Compound  Space group  System  Functional  Remark  Result
ZnGaInO4  P2/m  defect pair of Li at the Zn position and F in an interstitial position, ordered cation distribution, stable (not metastable) configuration for each charge state  DFT (r2SCAN)  the supercell may bias an open shell's anisotropy; not checked against measurements  strain derivative of the defect formation energy, dE_f/dε, for biaxial tension in the (001) plane, q = -1, E_F at the VBM -220 meV/%; first derivative of the defect formation energy with respect to tensile strain, [100] uniaxial stress, q = -1, Fermi level pinned at the top of the valence band -63 meV/%
beta-Ga2O3  C2/m  Fe at the Ga position, minimum-energy configuration at every charge state  hybrid DFT (HSE06)  the supercell may bias an open shell's anisotropy; not checked against measurements  strain derivative of the defect formation energy, dE_f/dε, for biaxial tension in the (001) plane, q = -1, E_F at the VBM -95 meV/%; first derivative of the defect formation energy with respect to tensile strain, [100] uniaxial stress, q = -1, Fermi level pinned at the top of the valence band -14 meV/%
theta-Al2O3  C2/m  defect pair of F at the O position and the Al vacancy, minimum-energy configuration at every charge state  DD-r2SCAN  the supercell may bias an open shell's anisotropy; not checked against measurements  slope of the defect formation energy versus biaxial strain in the (001) plane (tensile positive) for charge state 0 111 meV/%; formation energy change per unit tensile strain under [100] uniaxial stress, defect charge 0 -35 meV/%
ferroelectric orthorhombic HfO2  -  N at the O position, minimum-energy configuration at every charge state  hybrid DFT (HSE06)  the supercell may bias an open shell's anisotropy; not checked against measurements  slope of the defect formation energy versus biaxial strain in the (001) plane (tensile positive) for charge state 0 -23 meV/%; formation energy change per unit tensile strain under [100] uniaxial stress, defect charge 0 -3 meV/%